r2SCAN+D3(BJ)-ATM gives ordered Mg₀.₅Zn₀.₅La (space group Fm3̄m, no. 225) a mean density of states in a window of roughly ±0.2 eV centred on EF of 0.943 states/eV per atom and an avg. Fermi velocity vF of 3.636 10⁵ m/s.